1. electron-impact dissociative attachment of InFI₂ gas forming InFI and I⁻: ωB97M-V//ωB97X-D3(BJ) (remark: not checked against measurements) thermochemical threshold energy at 0 K -0.43 eV
2. amorphous In-Ga-O with In:Ga = 1:2, Ga atom (bonded to 4 O; to 5 O without the defect; 2.75 Å from the defect) at interstitial H (charge -1; as H on metal; nearest metals In at 1.9 Å, In at 1.9 Å, Ga at 2.7 Å, Ga at 2.8 Å and Ga at 3.3 Å): HSE06 on r²SCAN geometries (remark: such values missed their lab check; a learned potential made the glass; usually not the lowest form at this charge) quadrupole coupling C_Q of ⁷¹Ga -22.1 MHz
3. Ru(0001) slab with an ordered (2×2) overlayer of O adatoms in threefold hcp positions (¼ monolayer), C atom (bonded to 3 H and N; one of 8 alike) of intact adsorbed Mo(NMe2)4, adsorbate coverage of 0.99 per nm²: RPBE ΔSCF on r²SCAN+rVV10 geometries (remark: not checked against measurements; partly dissociated, with a bond stretched by over 18%) core-level C 1s binding-energy shift (relative to C bonded to 3 H and N in gaseous Mo(NMe2)4, after adding the adsorbate-free surface's work function) -0.54 eV
4. HfO₂/nitrided-SiO₂ gate stack on Si(001), O atom (bonded to 2 Si at 1.65 to 1.66 Å with an angle of 142°; 1.7 Å from the defect's centre; 0.1 Å into the amorphous SiO2 from the Si/SiO2 interface at the channel's upper face) at a Si dangling bond (backed by two Si and one O) (charge 0; spin moment 1 μB; 0.4 Å into the Si from the Si/SiO2 interface at the channel's upper face) in a stack: PBEsol ΔSCF on HSE06 geometries (remark: atoms' shifts narrowly missed their lab check; one small model of the interface) initial-state part of the O 1s shift (relative to the mean line inside the amorphous SiO2 on the channel's upper face without the defect) 0.19 eV, final-state (screening) part of the O 1s shift (relative to the mean line inside the amorphous SiO2 on the channel's upper face without the defect) -1.08 eV
5. a-InGaZnO (In:Ga:Zn = 2:1:1), O atom (bonded to 2 In and 1 Ga at 1.86 to 2.26 Å), no defects, quench #7: r²SCAN (remark: such values missed their lab check; a learned potential made the glass) quadrupole coupling C_Q of ¹⁷O 5.31 MHz, field-gradient asymmetry η 0.28
6. monoclinic hafnium(IV) oxide (P2₁/c), vacancy on O's site, O_3c site, defect charge +2, scattering by carriers omitted, directional average: r²SCAN + T-matrix and Boltzmann transport (remark: this method missed its lab check on dopants that give free carriers; the defect's scattering is probably a little low; the host's anharmonic force constants fit less well than usual; a lower structure may have been missed; this charge state may not be the stable one) threshold defect concentration (lowering the lattice thermal conductivity at 300 K by 10%) 4.7e+19 cm⁻³, threshold defect concentration (lowering the lattice thermal conductivity at 300 K by 50%) 7.4e+20 cm⁻³
7. one chlorine atom incorporated on the aluminum sublattice of NiAl at 4.2 Å below the Al/Ni-terminated (110) face: RPBE on rescaled rev-vdW-DF2 geometries (remark: the same calculation in rev-vdW-DF2 missed its lab check on pure metals) substitution energy (Cl taken from gaseous HCl minus ½ H2, Al returned to solid Al) 4.82 eV
8. reaction SiH2I2(g) → 1/2 Si(s) + 1/2 SiI4(g) + H2(g): RPBE//rev-vdW-DF2 (remark: not checked against measurements) electronic reaction energy 0.06 eV, reaction free energy with each gas at 1 bar (200 °C) -0.11 eV, reaction free energy with each gas at 1 bar (300 °C) -0.14 eV, reaction free energy with each gas at 1 bar (400 °C) -0.17 eV